- Pt3Mn4 in R3, at 20 GPa: DFT-PBEsol (remark: not the ground state; doubtful: the cells may be in different spin or electronic states, so their differences needn't come from the stated change) volume change -17.03 %
- HfVS3Se in Pm: r²SCAN+rVV10 unit-cell parameter a 5.903 Å, length of lattice vector b 3.488 Å, lattice constant c 6.050 Å, density 5.394 g/cm³, nearest-neighbor distance averaged over all atoms 2.445 Å, conventional unit-cell parameter β 90.20 degrees
- Al2Mo5 in C2/m: DFT-r2SCAN density 8.198 g/cm³, nearest-neighbor distance averaged over all atoms 2.645 Å, unit-cell parameter a 9.689 Å, length of lattice vector b 3.192 Å, lattice constant c 7.048 Å, conventional unit-cell parameter β 97.31 degrees
- Ga3Se2S in Immm: PET-MAD-S 1.6 (machine-learned potential) Hill-averaged shear modulus GH 29.67 GPa, Young's modulus (Voigt–Reuss–Hill average) 77.38 GPa, Poisson's ratio (Voigt–Reuss–Hill average) 0.304, polycrystalline P-wave velocity 4.311 km/s, aggregate shear-wave velocity VS 2.288 km/s, elastic Debye temperature θD 282.9 K
- PtNb2S4Se2 in C2/m, +2.4% biaxial strain in the (010) plane, other dimensions held: rVV10 theoretical band-gap energy 0.00 eV
- AlInPSb in Pm: r²SCAN+rVV10 me* 0.15 m₀
- brannerite-type zinc metavanadate, (010)-plane biaxial strain: -1.5%: DFT-r2SCAN maximum first-shell bond length around oxygen 1.851 Å, ε⊥ (normal to the (010) plane) 1.078 %
- PdPtSe4 in Pca21: DFT-PBEsol near-Fermi-level density of states (DOS, window half-width ≈ 0.4 eV) 0.583 states/eV per atom
- Hf2N2Se in P-3m1: DFT-PBEsol formation energy per atom -1.72 eV per atom
- cinnabar-type mercury(II) selenide in P3221, in the unit cell of HgS: PBE0@PBE theoretical band-gap energy 1.66 eV; vs measured: unstrained HgSe (F-43m): band gap 0.0 eV (zero-gap material)
- Pb3ZrTi2O9 in Pm, +0.8% uniaxial strain parallel to [001]: DFT-PBEsol ΔE vs. the undeformed cell 0.345 meV/atom, uniaxial stress σ (positive in tension) 1.185 GPa
- Sc3Pt in Cmcm: DFT-PBEsol atomic volume 21.0 Å^3/atom
- silicon(IV) oxide in I4/m, in the unit cell of GeO2: DFT-PBEsol (remark: doubtful) directionally averaged hole effective mass (harmonic mean) 4.391 m₀
- Li2Lu2Pd2PbSi in R3m: DFT-r2SCAN incompressibility 94 GPa
- Si2C3 in C2/m, +1% uniaxial strain along [100]: DFT-r2SCAN atomic volume 10.0 Å^3/atom
- CoNi5Ge3 in Amm2: DFT-r2SCAN (remark: doubtful) atomic volume 11.6 Å^3/atom